Simulation summary

[r²SCAN] Chevrel-phase ThMo6S8: theoretical band-gap energy = 1.00 eV
[HSE06] Ag2ZnNiO4 [C2/c]: theoretical band-gap energy = 1.44 eV
[HSE06] CaYAlTiO6 [Pc]: theoretical band-gap energy = 5.01 eV
[HSE06] Y3TcO7 [C2221]: theoretical band-gap energy = 1.96 eV
[r²SCAN] KCa3Ni3Ru6P9 [Fmmm]: theoretical band-gap energy = 0.00 eV
[r²SCAN] Zr2Co5GeB2 [P4/mbm]: theoretical band-gap energy = 0.00 eV
[HSE06] Ba6BiAl(BO3)6 [R-3]: theoretical band-gap energy = 5.33 eV
[DD-RSH-CAM with spin-orbit coupling] V2W8Mo2O35 [P-1]: theoretical band-gap energy = 3.28 eV
[HSE06] ordered Ga0.5Al0.5Te [Cm]: theoretical band-gap energy = 2.02 eV
[r²SCAN] LaAlN2 [Pnma]: theoretical band-gap energy = 1.52 eV
[HSE06] CsLaTh2O6 [P-3m1]: theoretical band-gap energy = 4.12 eV
[HSE06] MoTe2O7 [P21/c]: theoretical band-gap energy = 3.52 eV
[HSE06] Sc2TiO5 [Cmcm]: theoretical band-gap energy = 4.99 eV
[HSE06 with spin-orbit coupling] Li7BiS2 [P41212]: theoretical band-gap energy = 2.33 eV
[r²SCAN] Ni2VSn [Cmcm]: theoretical band-gap energy = 0.00 eV
[r²SCAN] Mn3InB [Pm-3m]: theoretical band-gap energy = 0.00 eV
[r²SCAN+rVV10] La2Bi4O9 [C2]: theoretical band-gap energy = 1.84 eV
[r²SCAN] Ti3TaSi4 [Pm]: theoretical band-gap energy = 0.00 eV
[HSE06] KInGe4Se10 [I-4]: theoretical band-gap energy = 2.63 eV
[G0W0 with spin-orbit coupling] B4As3S4 [P-3]: theoretical band-gap energy = 1.89 eV
[r²SCAN+rVV10] Se4O7 [P21]: theoretical band-gap energy = 2.02 eV
[HSE06] Li2V7Si4S16 [P1]: theoretical band-gap energy = 2.64 eV
[HSE06] C3H10PO3N [P21]: theoretical band-gap energy = 7.47 eV
[HSE06] BaMg3GeN4 [P-1]: theoretical band-gap energy = 3.65 eV
[HSE06] BaPbO2 [C2/c]: theoretical band-gap energy = 2.65 eV
[GW (G0W0@r²SCAN)] Sn3WSe5 [Pc], start: r²SCAN: theoretical band-gap energy = 1.14 eV
[r²SCAN] Zr5Pt2In4 [Pnnm]: theoretical band-gap energy = 0.00 eV
[HSE06] AgBi16Zr15O56 [P1]: theoretical band-gap energy = 1.48 eV
[HSE06] Nd2MgHfO6 [P21/c] (remark: 4f levels left out): theoretical band-gap energy = 6.14 eV
[r²SCAN] Ca2GeN2 [P42/mbc]: theoretical band-gap energy = 0.00 eV
[HSE06] Na2Ba4O5 [R-3m]: theoretical band-gap energy = 4.17 eV
[HSE06] MgCoAlO4 [P4122]: theoretical band-gap energy = 4.69 eV